DFT results

We ran r²SCAN on HSE06 geometries on an Oᵢ-V_Ge pair in Ge-I (at the measured lattice, charge -1, spin 1/2, about Cs symmetry, nucleus: Ge with 4 Ge at 2.45 to 2.48 Å, 6.5 Å from the atom with the most spin) (remark: probably depends on the cell's size; sensitive to the k-mesh; the isotropic part lacks core polarization) and found that its isotropic ⁷³Ge hyperfine constant is -13.7 MHz and its ⁷³Ge axial hyperfine parameter b (defined by A∥ = a + 2b) is -0.62 MHz.

When the Si(SiH₃)₃-H + HO₂⁻ reaction (aqueous Si-H oxidation, cluster model of Si) (stepwise oxidation mechanism, 3 additional explicit waters, etchant concentration 1 mol/L) is calculated with ωB97M-V/C-PCM//B3LYP-D4 (remark: this method missed its lab check; the change with temperature is unreliable; probably too high, as this functional overestimates saddles with a long O-O bond), the log10 k (Eyring, per bond, k in s⁻¹, 80 °C, 1 M etchant) is -1.1.

When the reaction Ru(CH2CHCH2)2(cod)* + H* → Ru(CH2CHCH2)(cod)* + CH3CHCH2* on Ru(0001) (cod: 1,5-cyclooctadiene) is calculated with harmonic transition-state theory on optB88-vdW//rev-vdW-DF2 (remark: the same calculation in rev-vdW-DF2 missed its lab check on barriers), the base-10 logarithm of the per-site forward rate constant in s⁻¹ at 200 °C and unit coverages is 1.3, the base-10 logarithm of the per-site forward rate constant in s⁻¹ at 300 °C and unit coverages is 3.6, the base-10 logarithm of the per-site forward rate constant in s⁻¹ at 400 °C and unit coverages is 5.1 and the lg(k_rev/s⁻¹) at 300 °C, site-normalised, unit coverages is -13.3.

When the Σ3 (112)[1-10] symmetric tilt grain boundary in rock-salt HfN is calculated with r²SCAN (remark: not checked against measurements), the work of decohesion to relaxed, pristine free surfaces is 3.18 J m⁻² and the single-crystal cleavage work parallel to the boundary planes is 4.91 J m⁻².